Isopropoxodimethylaluminium adsorbed on a full inhibitor layer of bis(dimethylamino)dimethylsilane (bound by SiMe2(NMe2)2 + H* → SiC4H12N* + C2H7N; 1.8 per nm²), less one molecule per cell, on a-Al₂O₃ with a surface OH coverage of 7.2 per nm² (1.11 nm² cell) was studied in rev-vdW-DF2//r2SCAN+rVV10 (remark: not checked against measurements; one patch of a glass that a learned potential made; the slab has a lower form), where its non-dissociative adsorption energy (negative if bound) equals -2.20 eV.